DFT results

Task: estimate the HSE result for Li$_{10}$ZnAgCu$_{2}$ (C2).
Answer: heat of formation -0.05 eV/atom

Task: estimate the HSE result for a (110)-oriented surface of Sc$_{2}$NiAg (P4/mmm) (thickness t = 6.7 Å) (remark: doubtful: it includes the strain energy of another functional's geometry).
Answer: specific surface energy 1.23 J m-2

Task: estimate the HSE result for a (110)-oriented surface of Cs$_{2}$NaScH$_{6}$ (Fm$\bar{3}$m) (thickness t = 9.4 Å).
Answer: IP 5.63 eV

Q: What does r²SCAN give for a (010)-oriented surface of Si (P2$_{1}$/m) (slab thickness 5.8 Å, H-passivated)?
A: The IP is 5.47 eV.

Q: What does r2SCAN+rVV10 give for the (110) surface of Y8FeGa2 (C2/m) (4.8 Å film)?
A: The E$_{vac}$ − E$_{F}$ is 3.00 eV.

Task: estimate the rVV10 result for a neutral Se-on-Te antisite (site 4 of 4) in In8Te4Se3S (P3m1) (48-atom cell, from the pure elements).
Answer: formation energy -0.43 eV

Task: estimate the HSE result for a neutral Zn-on-Cd antisite (site 3 of 3) in Cd3ZnSe2Te2 (Pmm2) (32-atom cell).
Answer: computed widest gap in the density of states around E$_{F}$ 1.340 eV and computed energy gap between occupied and unoccupied states 1.340 eV

Task: estimate the r2SCAN-L result for Pt substituting for vanadium (Pt$_{\mathrm{V}}$) in B2 VRu (1 out of 16).
Answer: density of electronic states g(E) within roughly 0.4 eV on either side of the Fermi level 1.232 states/eV per atom

Task: estimate the HSE result for CoCuAl (P2$_{1}$/m).
Answer: net spin moment 0.59 μB/atom

Q: What does GGA-PBEsol give for a (10$\bar{1}$0)-oriented surface of La$_{4}$AgZn$_{2}$Al (R$\bar{3}$m) (thickness t = 7.6 Å)?
A: The density of electronic states g(E) within roughly 0.2 eV on either side of the Fermi level is 1.192 states/eV per atom.

Task: estimate the AM05 result for Bi substituting for Co in CoSn2 (I4/mcm) (1 in 8) (remark: doubtful: it includes the strain energy of another functional's geometry).
Answer: ΔE$_{sub}$ 3.22 eV

Q: What does GGA-PBEsol give for YScSb2 (P-3m1)?
A: The atomic volume is 27.2 Å³ per atom.

Task: estimate the LDA result for Bi substituting for Te (Bi$_{\mathrm{Te}}$) (site 3 of 4) in Nb$_{2}$MoSe$_{2}$Te$_{4}$ (P3m1) (1 out of 16) (remark: doubtful: the cells may differ in a second way, such as a distortion that only some of them made, so their differences needn't come from the stated change).
Answer: density of electronic states g(E) within roughly 0.4 eV on either side of the Fermi level 0.624 states/eV per atom

Q: What does PBEsol+DMFT give for Hf substituting for Ti (Hf$_{\mathrm{Ti}}$) in L12 TiCo$_{3}$ (1 out of 8)?
A: The largest screened d-shell local moment in the paramagnetic phase is 0.386 μB and the largest instantaneous d-shell magnetic moment is 1.617 μB.

Task: estimate the GAM result for the (110) surface of BaYIn2 (P4/mmm) (13.8 Å film) (remark: doubtful: it includes the strain energy of another functional's geometry).
Answer: specific surface energy 0.67 J m-2

Q: What does r²SCAN give for Cu substituting for Zn (Cu$_{\mathrm{Zn}}$) in antiperovskite Ni$_{3}$ZnC (1 out of 8)?
A: The lattice constant a is 3.731 Å, the doped-site bond distance d$_{avg}$, averaged over the 12 nearest neighbours is 2.719 Å and the relative change in volume per atom is -0.059 %.

Task: estimate the r²SCAN result for Y$_{3}$PtZn$_{3}$Si$_{2}$ (P$\bar{6}$2m).
Answer: density of electronic states g(E) within roughly 0.2 eV on either side of the Fermi level 0.382 states/eV per atom

Task: estimate the r²SCAN result for a neutral Sc vacancy (next to 12 Al, 1 Hf and 3 Sc) in Sc3HfAl8 (Cm) (36-atom cell, from the pure elements).
Answer: formation energy 2.86 eV

Q: What does PET-OMat-S (machine-learned potential) give for Zr$_{3}$C$_{2}$ (Immm)?
A: The atomic volume is 15.7 Å³ per atom.

Q: What does GGA-PBEsol give for Cu substituting for Ta (Cu$_{\mathrm{Ta}}$) in TaAs (I4$_{1}$md) (1 out of 18)?
A: The ΔE$_{sub}$ is 3.05 eV.

Task: estimate the GGA-PBEsol result for P substituting for O (P$_{\mathrm{O}}$) in MoO$_{2}$ (Fm$\bar{3}$m) (1 out of 32) (remark: doubtful: the cell isn't fully relaxed).
Answer: total magnetization of the cell 15 μB and largest single-site spin moment (m$_{max}$) 1.241 μB

Task: estimate the r²SCAN result for a (110)-oriented surface of Hf$_{5}$Pd$_{3}$ (P4/mmm) (thickness t = 4.6 Å).
Answer: specific surface energy 1.84 J m-2

Task: estimate the r²SCAN result for Ga substituting for Zn (Ga$_{\mathrm{Zn}}$) in ZnIn$_{2}$Se$_{4}$ (I4$_{1}$/amd) (1 out of 4).
Answer: ΔE$_{sub}$ 0.84 eV

Q: What does GGA-PBEsol give for a (0001)-oriented surface of Ag$_{6}$Al (R$\bar{3}$) (thickness t = 7.0 Å)?
A: The E$_{vac}$ − E$_{F}$ is 4.73 eV.